First-principles data

DFT-PBEsol run on C diffusion in bulk fcc Cu (remark: the same calculation in r2SCAN missed its lab check) finished: hopping barrier of interstitial C = 1.20 eV
DFT-r2SCAN run on C diffusion along the Σ5 (001) twist grain boundary in bcc Mo (remark: this method missed its lab check) finished: energy barrier for interstitial carbon migration parallel to [310] = 1.94 eV, energy barrier for interstitial carbon migration parallel to [-130] = 1.94 eV